Simulation summary

- B-niobia, N incorporated on the O sublattice (NO), on the 8f site with 2 Nb neighbours at a mean 1.94 Å, in the growth that favours it most, with chemical potentials relative to the elements of -1.03 eV for N and -3.19 eV for O: r2SCAN with HSE06 band edges (remark: not checked against measurements) formation energy in the +5 charge state with the Fermi level at the valence band maximum -7.91 eV, formation energy in the +4 charge state with the Fermi level at the valence band maximum -5.68 eV, formation energy in the +2 charge state with the Fermi level at the valence band maximum -1.73 eV, formation energy in the 0 charge state with the Fermi level at the valence band maximum 2.86 eV, formation energy in the -1 charge state with the Fermi level at the valence band maximum 4.66 eV